PBEsol+D3 gives an ordered In0.5Al0.5Sb(100) slab (No. 115) (t_film = 11.2 Å) an IP of 4.53 eV.
hybrid DFT (HSE06) predicts that a CaNbO4(110) slab (No. 2) (t_film = 11.2 Å) has an IP of 7.04 eV.
MVS gives a Fe2Nb2O7(110) slab (No. 12) (t_film = 10.0 Å) an IP of 4.29 eV.
WC gives the (001) surface of InAs (P42/mnm) (6.5 Å film) an IP of 4.87 eV. As measured, InAs (F-43m) has an ionisation energy of 5.3 eV (photoemission threshold).
DFT (r2SCAN) predicts that a TlHF2(100) slab (No. 140) (t_film = 8.8 Å) has an IP of 7.03 eV.
mBEEF predicts that a CsICl6(11-20) slab (No. 166) (t_film = 10.0 Å) has an IP of 7.80 eV.
HISS+SOC predicts that a HgGa4P4Se(11-20) slab (No. 160) (t_film = 5.8 Å) has an IP of 6.21 eV.
DFT (r2SCAN) gives a M-gadolinium tantalate(010) slab (t_film = 11.0 Å) an IP of 7.29 eV.
TM predicts that a (311) film of Li2O (about 14 Å thick, with Ag for the outermost Li) has an IP of 4.70 eV.
hybrid DFT (HSE06) gives an ordered Hg0.25Zn0.75S0.25Se0.75(010) slab (No. 8) (t_film = 10.0 Å) an IP of 6.22 eV.
hybrid DFT (HSE06) predicts that an InAlBSb3(010) slab (No. 44) (t_film = 4.2 Å) has an IP of 4.82 eV.
HISS predicts that a RbCl2F(010) slab (No. 8) (t_film = 6.9 Å) has an IP of 7.79 eV.
r²SCAN+D4 predicts that the (100) surface of In2Al3P2As3 (Imm2) (8.1 Å film) has an IP of 5.37 eV.
r²SCAN+rVV10 predicts that a FeSeS(001) slab (No. 198) (t_film = 11.0 Å) has an IP of 5.20 eV.
GAM gives an ordered Cd0.25Zn0.75S(010) slab (No. 8) (t_film = 5.8 Å) an IP of 6.22 eV.
DFT-PBEsol gives the (11-20) surface of LiBa2AgP2 (P-6m2) (8.9 Å film) an IP of 3.12 eV.
HLE16 gives the (010) surface of Cd4HgS3Se2 (R3m) (8.4 Å film) an IP of 7.41 eV.
DFT-PBEsol predicts that a scandium(III) sulfide(010) slab (No. 70) (t_film = 7.7 Å) has an IP of 5.49 eV.
WC predicts that a H2InPO5(100) slab (No. 2) (t_film = 10.4 Å) has an IP of 6.55 eV.
rev-vdW-DF2 predicts that a two-dimensional crystal of BiInSb2Te6 (No. 6) (1L) (remark: doubtful) has an IP of 5.25 eV.
DFT (r2SCAN) predicts that a germanium disulfide(010) slab (No. 43) (t_film = 9.4 Å) has an IP of 6.50 eV.
vdW-DF2 gives a Ba2OsH6(111) slab (No. 225) (t_film = 18.4 Å) an IP of 2.42 eV.
DFT (LDA) predicts that a KBiSSe(11-20) slab (No. 160) (t_film = 8.3 Å) has an IP of 4.66 eV.
DFT-PBEsol predicts that an AgInSeTe(11-20) slab (No. 160) (t_film = 4.4 Å) has an IP of 5.64 eV.
DFT-PBEsol gives a K2PbSn2Se4(010) slab (No. 12) (t_film = 4.2 Å) an IP of 4.76 eV.
DFT-PBEsol gives an ordered In0.6Ga0.4P0.8Sb0.2(11-20) slab (No. 160) (t_film = 8.2 Å) an IP of 5.06 eV.
r²SCAN+SOC predicts that a RbAuS2(101) slab (No. 127) (t_film = 14.5 Å) has an IP of 4.50 eV.
r²SCAN-L gives a Cd3S2Te(10-10) slab (No. 186) (t_film = 7.4 Å) an IP of 5.24 eV.
DFT-PBEsol predicts that a Bi3PS3(010) slab (No. 11) (t_film = 8.1 Å) has an IP of 4.97 eV.
DFT (r2SCAN) gives a B5N4P(100) slab (No. 82) (t_film = 12.1 Å) an IP of 5.37 eV.
DFT-PBEsol predicts that the (110) surface of Be2SeTe (I-42d) (9.5 Å film) has an IP of 5.61 eV.
DFT (LDA) predicts that a BaH4O2Br2(001) slab (No. 15) (t_film = 15.2 Å) has an IP of 6.67 eV.